Simulation summary

At the r2SCAN+SOC level, Mg2ScIn in P4/mmm shows an energy of formation of -0.3 eV per atom.
At the rVV10 level, Tl2Al2SeTe3 in P3m1 shows an energy of formation of -0.2 eV per atom.